compound; symmetry; case; functional; remark; result
an interstitial H2 molecule in amorphous In-Ga oxide (In:Ga = 1:1); -; -; r2SCAN; "a learned potential made the glass; not checked against measurements"; "standard deviation over sites beside voids of the lowest single-hop barrier (charge 0, from H2 to one H on metal and a hydroxyl) 0.12 eV; standard deviation over sites beside voids of the lowest single-hop barrier (charge 0, H2 moves to another place) 0.39 eV"
the gas-phase reaction Ta(NEt2)5 → Ta(NEt2)4 + NEt2; -; -; PBE0-D3(BJ); not checked against measurements; "bond dissociation enthalpy at 298 K 242.2 kJ/mol; reaction entropy at 298 K and 1 bar 260 J/(mol K)"
La₅B₂N₆; C2/m; relaxed using the r2SCAN functional, b the shortest axis and a the longest; LAK + Boltzmann transport with a constant mean free path; "the same calculation in r2SCAN missed its lab check; so anisotropic that a polycrystal's value can lie far from the mean"; ordinary weak-field Hall coefficient at 295 K (negative if electron-like) (averaged over directions) -25.2 ×10⁻¹⁰ m³/C
baddeleyite-type HfO₂; -; Mn substituting for Hf (MnHf), spin-polarized, total moment 3 μB at charge state 0 and 4 μB at charge state -1; DD-r2SCAN; "the host also self-traps holes; from an extrapolated curve; such barriers missed their lab check, and real ones can be far lower"; classical capture barrier from the configuration-coordinate curves (hole capture at charge -1) 0.27 eV
aqueous Si(NH₂)₃-NHSi(CH₃)₃ + H₃PO₄ reaction (Si–N cleavage, SiCN cluster model); -; 3 additional explicit H₂O, etchant at 1 mol L⁻¹, associative reaction path; PBE0-D3(BJ)/SMD//B3LYP-D4; "this method missed its lab check; in ωB97M-V/SMD it lies below a neighboring minimum, so is no barrier from that side"; "Gibbs energy of the second transition state relative to the separated reactants (2 H transfers, 25 °C) -29.0 kJ/mol; Gibbs energy of the third transition state relative to the separated reactants (H transfer, 25 °C) -60.9 kJ/mol"
pair of neutral P and Zr atoms in vacuum; -; lowest electronic state found, classical scattering, repulsive part of the potential, vs. center-of-mass energy; scalar-relativistic Hartree-Fock; not checked against measurements; "momentum-transfer cross section (at 100 eV) 3.99 Å²; momentum-transfer cross section (at 300 eV) 2.37 Å²; momentum-transfer cross section (at 1000 eV) 1.13 Å²; momentum-transfer cross section (at 3000 eV) 0.537 Å²"
Cu(111) (clean surface); -; "reaction [C4H9S]* + Ru(tmm)(CO)3 → [C4H9S]Ru(tmm)(CO)2* + CO (Ru(tmm)(CO)3 = tricarbonyl(trimethylenemethane)ruthenium) at a full inhibitor layer of diethyl sulfide (bound by Et2S → C4H9S* + ½ H2; 2.7 per nm²), slab cell with a surface area of 1.48 nm²"; optB88-vdW//r2SCAN+rVV10; "not checked against measurements; an unconfirmed saddle"; "transition-state energy (relative to the separated reactants) 1.08 eV; activation barrier (from the adsorbed state) 1.58 eV"
non-crystalline InGaZnO₄ formed by cooling at 270 kelvin per picosecond; -; "Ga atom (bonded to 4 O; 3.54 Å from the defect) at interstitial H (charge -1; as a hydroxyl; nearest metals Ga at 2.2 Å, Ga at 2.3 Å, Ga at 2.6 Å, Zn at 2.7 Å and Ga at 2.8 Å)"; r2SCAN; "such values missed their lab check; a learned potential made the glass; metals trap two of the electrons, and in HSE06 such forms are almost never as stable as charge +1; includes a lasting rearrangement of the glass"; "quadrupole coupling C_Q of ⁷¹Ga 11.5 MHz; field-gradient asymmetry η 0.85"